Computed values

Q: What does DFT (PBEsol) give for IrO<sub>8</sub>Ti<sub>2</sub>W (space group Cmm2)?
A: The density of states within about 0.4 eV of the Fermi level is 0.201 states/eV per atom.

Q: What does PET-OMAD-S (machine-learned potential) give for Bi<sub>4</sub>Hf<sub>2</sub>Pd<sub>4</sub>Ti (space group Pm)?
A: The formation energy is -0.40 eV per atom.

Task: estimate the BEEF-vdW result for CrFe<sub>2</sub>Ru (space group I-4m2) (remark: doubtful: it includes the strain energy of another functional's geometry).
Answer: energy relative to the I4/mmm structure 18.48 meV/atom

Task: estimate the PET-OMat-S (machine-learned potential) result for neptunium diantimonide (space group P4/nmm) (remark: not the ground state; without LO-TO splitting).
Answer: highest zone-center phonon 140 cm⁻¹